DFT results

| Formula | System | Functional | Remark | Result |
|---|---|---|---|---|
| amorphous In-Ga-Zn oxide (In:Ga:Zn = 4:1:1) | O atom (bonded to 2 In and 1 Ga at 1.83 to 2.18 Å), defect-free, quenched sample 3 | LAK on r2SCAN geometries | such values missed their lab check; a learned potential made the glass | electric quadrupole coupling constant C_Q of the O-17 nucleus 4.28 MHz |
| amorphous In-Ga-Zn oxide (In:Ga:Zn = 1:1:2) | O atom (bonded to 1 In, 1 Ga and 1 Zn; 3.25 Å from the defect) at an O vacancy (charge 0; the missing O was bonded to 1 In and 2 Ga; nearest metals Ga at 1.5 Å, Ga at 1.6 Å, In at 2.3 Å, Zn at 3.1 Å and Ga at 3.4 Å) | LAK on r2SCAN geometries | such values missed their lab check; a learned potential made the glass | electric quadrupole coupling constant C_Q of the O-17 nucleus 5.17 MHz |
| glassy InGaZnO₄ | O atom (bonded to 1 In, 1 Ga and 2 Zn; to 1 In, 1 Ga and 1 Zn without the defect; 3.89 Å from the defect) at interstitial H (charge +1; as a hydroxyl; nearest metals Zn at 2.3 Å, In at 2.5 Å, In at 2.6 Å, Ga at 2.8 Å and Zn at 3.0 Å) | r2SCAN | such values missed their lab check; a learned potential made the glass | electric quadrupole coupling constant C_Q of the O-17 nucleus -2.71 MHz; quadrupolar asymmetry 0.27 |
| amorphous In2O3 | O atom (bonded to 4 In; 3.63 Å from the defect) at an O vacancy (charge +2; the missing O was bonded to 4 In; nearest metals In at 2.1 Å, In at 2.2 Å, In at 2.3 Å, In at 2.7 Å and In at 3.5 Å) | r2SCAN | such values missed their lab check; a learned potential made the glass; the structure isn't a minimum in HSE06; includes a lasting rearrangement of the glass | electric quadrupole coupling constant C_Q of the O-17 nucleus 2.98 MHz; quadrupolar asymmetry 0.27 |
| amorphous GaZnO_x (Ga/Zn = 1/1) | O atom (bonded to 1 Ga and 2 Zn at 1.86 to 1.98 Å), defect-free, quenched sample 2 | r2SCAN with semicore states | such values missed their lab check; a learned potential made the glass | electric quadrupole coupling constant C_Q of the O-17 nucleus 5.32 MHz |
| non-crystalline In–Ga–Zn oxide with [In]:[Ga]:[Zn] = 2:2:1 | O atom (bonded to 3 Ga at 1.88 to 1.91 Å), defect-free, quenched sample 1 | r2SCAN | such values missed their lab check; a learned potential made the glass | electric quadrupole coupling constant C_Q of the O-17 nucleus 5.78 MHz; quadrupolar asymmetry 0.65 |
| non-crystalline In–Ga–Zn oxide with [In]:[Ga]:[Zn] = 10:1:1 | O atom (bonded to 2 In and 2 Ga; 3.97 Å from the defect) at interstitial H (charge -1; as H on metal; nearest metals In at 1.9 Å, In at 2.2 Å, In at 2.6 Å, In at 3.2 Å and In at 3.3 Å) | HSE06 on r2SCAN geometries | such values missed their lab check; a learned potential made the glass; usually not the lowest form at this charge | electric quadrupole coupling constant C_Q of the O-17 nucleus 1.77 MHz |
| amorphous InGaO_x (In/Ga = 1/1) | O atom (bonded to 2 In and 1 Ga; 3.21 Å from the defect) at an O vacancy (charge +2; the missing O was bonded to 2 In and 1 Ga; nearest metals Ga at 2.5 Å, In at 2.5 Å, In at 2.6 Å, Ga at 2.7 Å and In at 3.4 Å) | HSE06 on r2SCAN geometries | such values missed their lab check; a learned potential made the glass | electric quadrupole coupling constant C_Q of the O-17 nucleus 6.25 MHz |
| non-crystalline In–Ga–Zn oxide with [In]:[Ga]:[Zn] = 1:3:6 | O atom (bonded to 1 In and 3 Zn at 1.99 to 2.22 Å), defect-free, quenched sample 2 | r2SCAN with semicore states | such values missed their lab check; a learned potential made the glass | electric quadrupole coupling constant C_Q of the O-17 nucleus 3.28 MHz |
| amorphous In-Ga oxide (In:Ga = 2:1) | O atom (bonded to 1 In and 2 Ga; 3.76 Å from the defect) at interstitial H (charge -1; as a hydroxyl; nearest metals Ga at 2.4 Å, In at 2.6 Å, In at 2.6 Å, Ga at 2.8 Å and In at 2.9 Å) | HSE06 on r2SCAN geometries | such values missed their lab check; a learned potential made the glass; metals trap two of the electrons, and in HSE06 such forms are almost never as stable as charge +1 | electric quadrupole coupling constant C_Q of the O-17 nucleus 5.58 MHz |
| non-crystalline In–Ga–Zn oxide with [In]:[Ga]:[Zn] = 5:1:3 | O atom (bonded to 3 In and 1 Zn; 3.24 Å from the defect) at an O vacancy holding one H (charge +1; as H on metal; the missing O was bonded to 3 In and 1 Zn; nearest metals Zn at 1.6 Å, In at 2.1 Å, In at 2.6 Å, Zn at 3.0 Å and In at 3.0 Å) | HSE06 on r2SCAN geometries | such values missed their lab check; a learned potential made the glass | electric quadrupole coupling constant C_Q of the O-17 nucleus -2.79 MHz |
| non-crystalline In–Ga–Zn oxide with [In]:[Ga]:[Zn] = 1:3:2 | O atom (bonded to 2 In, 1 Ga and 1 Zn; to 2 In and 1 Ga without the defect; 3.23 Å from the defect) at interstitial H (charge -1; as a hydroxyl; nearest metals Zn at 2.4 Å, In at 2.7 Å, Ga at 2.7 Å, Zn at 2.7 Å and In at 2.8 Å) | r2SCAN | such values missed their lab check; a learned potential made the glass; metals trap two of the electrons, and in HSE06 such forms are almost never as stable as charge +1; includes a lasting rearrangement of the glass | electric quadrupole coupling constant C_Q of the O-17 nucleus 3.57 MHz; quadrupolar asymmetry 0.24 |
| non-crystalline In–Ga–Zn oxide with [In]:[Ga]:[Zn] = 1:1:4 | O atom (bonded to 2 In and 2 Zn; 3.09 Å from the defect) at interstitial H (charge -1; as H on metal; nearest metals In at 1.8 Å, Ga at 2.4 Å, Zn at 2.6 Å, Zn at 2.7 Å and Ga at 3.3 Å) | LAK on r2SCAN geometries | such values missed their lab check; a learned potential made the glass; usually not the lowest form at this charge | electric quadrupole coupling constant C_Q of the O-17 nucleus -2.02 MHz |
| amorphous InGaO_x (In/Ga = 1/5) | O atom (bonded to 2 In and 2 Ga at 1.95 to 2.24 Å), defect-free, quenched sample 2 | HSE06 on r2SCAN geometries | such values missed their lab check; a learned potential made the glass | electric quadrupole coupling constant C_Q of the O-17 nucleus 3.08 MHz |
| amorphous InZnO_x (In/Zn = 5/1) | O atom (bonded to 3 In and 1 Zn; 3.82 Å from the defect) at interstitial H (charge -1; as a hydroxyl; nearest metals Zn at 2.4 Å, Zn at 2.5 Å, In at 2.7 Å, In at 2.7 Å and In at 3.5 Å) | LAK on r2SCAN geometries | such values missed their lab check; a learned potential made the glass; it may ionize in a larger cell; metals trap two of the electrons, and in HSE06 such forms are almost never as stable as charge +1; includes a lasting rearrangement of the glass | electric quadrupole coupling constant C_Q of the O-17 nucleus 2.76 MHz |
| non-crystalline In–Ga–Zn oxide with [In]:[Ga]:[Zn] = 1:2:1 | O atom (bonded to 1 In, 1 Ga and 1 Zn; 3.01 Å from the defect) at an O vacancy (charge 0; the missing O was bonded to 2 Ga and 1 Zn; nearest metals Ga at 1.5 Å, Ga at 1.6 Å, Zn at 2.1 Å, Zn at 3.4 Å and Ga at 3.5 Å) | LAK on r2SCAN geometries | such values missed their lab check; a learned potential made the glass | electric quadrupole coupling constant C_Q of the O-17 nucleus -3.76 MHz |
| non-crystalline In–Ga–Zn oxide with [In]:[Ga]:[Zn] = 4:2:3 | O atom (bonded to 1 In, 2 Ga and 1 Zn at 1.90 to 2.51 Å), defect-free, quenched sample 2 | r2SCAN | such values missed their lab check; a learned potential made the glass | electric quadrupole coupling constant C_Q of the O-17 nucleus 2.24 MHz; quadrupolar asymmetry 0.42 |
| amorphous In-Ga oxide (In:Ga = 3:1) | O atom (bonded to 2 In and 1 Ga; 3.33 Å from the defect) at an O vacancy (charge 0; the missing O was bonded to 2 In and 2 Ga; nearest metals Ga at 1.8 Å, In at 1.9 Å, Ga at 2.2 Å, In at 2.7 Å and Ga at 3.3 Å) | r2SCAN | such values missed their lab check; a learned potential made the glass; it may ionize in a larger cell | electric quadrupole coupling constant C_Q of the O-17 nucleus 5.91 MHz; quadrupolar asymmetry 0.51 |
| amorphous InZnO_x (In/Zn = 1/5) | O atom (neighbours Zn at 1.95 Å (which has 4 O), Zn at 1.96 Å (4 O), Zn at 2.00 Å (2 O), Zn at 2.24 Å (5 O); 3.77 Å from the defect) at an O vacancy holding one H (charge -1; as H on metal; the missing O was bonded to 4 Zn; nearest metals Zn at 1.8 Å, Zn at 1.9 Å, Zn at 2.2 Å, Zn at 2.8 Å and Zn at 3.4 Å) | HSE06 on r2SCAN geometries | such values missed their lab check; a learned potential made the glass; it may ionize in a larger cell; metals trap two of the electrons, and in HSE06 such forms are almost never as stable as charge +1; the sign means little, as η is near 1 | electric quadrupole coupling constant C_Q of the O-17 nucleus -3.49 MHz; quadrupolar asymmetry 0.95 |
| non-crystalline In–Ga–Zn oxide with [In]:[Ga]:[Zn] = 3:2:1 | O atom (bonded to 1 In, 1 Ga and 1 Zn; 3.26 Å from the defect) at interstitial H (charge -1; as H on metal; nearest metals Zn at 1.8 Å, In at 1.9 Å, Ga at 2.9 Å, Zn at 3.1 Å and In at 3.1 Å) | r2SCAN | such values missed their lab check; a learned potential made the glass; usually not the lowest form at this charge | electric quadrupole coupling constant C_Q of the O-17 nucleus 5.39 MHz; quadrupolar asymmetry 0.71 |
| amorphous Ga-Zn oxide (Ga:Zn = 1:5) | O atom (of a hydroxyl; neighbours Zn at 2.02 Å (which has 4 O), Zn at 2.08 Å (4 O), Zn at 2.15 Å (4 O); H at 0.973 Å; 0.97 Å from the defect) at interstitial H (charge -1; as a hydroxyl; nearest metals Zn at 2.4 Å, Zn at 2.4 Å, Zn at 2.4 Å, Ga at 2.9 Å and Zn at 2.9 Å) | HSE06 on r2SCAN geometries | such values missed their lab check; a learned potential made the glass; metals trap two of the electrons, and in HSE06 such forms are almost never as stable as charge +1 | electric quadrupole coupling constant C_Q of the O-17 nucleus -5.65 MHz; quadrupolar asymmetry 0.20 |
| amorphous Ga2O3 | O atom (bonded to 3 Ga; 3.10 Å from the defect) at interstitial H (charge -1; as a hydroxyl; nearest metals Ga at 2.2 Å, Ga at 2.7 Å, Ga at 3.0 Å, Ga at 3.2 Å and Ga at 3.3 Å) | r2SCAN | such values missed their lab check; a learned potential made the glass; metals trap two of the electrons, and in HSE06 such forms are almost never as stable as charge +1; includes a lasting rearrangement of the glass | electric quadrupole coupling constant C_Q of the O-17 nucleus 6.25 MHz; quadrupolar asymmetry 0.29 |
| amorphous GaZnO_x (Ga/Zn = 2/1) | O atom (bonded to 2 Ga and 2 Zn; 3.26 Å from the defect) at interstitial H (charge +1; as a hydroxyl; nearest metals Ga at 2.2 Å, Ga at 2.3 Å, Ga at 2.6 Å, Ga at 2.8 Å and Ga at 3.4 Å) | LAK on r2SCAN geometries | such values missed their lab check; a learned potential made the glass | electric quadrupole coupling constant C_Q of the O-17 nucleus 2.69 MHz |
| amorphous In-Zn oxide (In:Zn = 1:2) | O atom (bonded to 1 In and 3 Zn at 1.97 to 2.20 Å), defect-free, quenched sample 1 | r2SCAN with semicore states | such values missed their lab check; a learned potential made the glass | electric quadrupole coupling constant C_Q of the O-17 nucleus -1.90 MHz |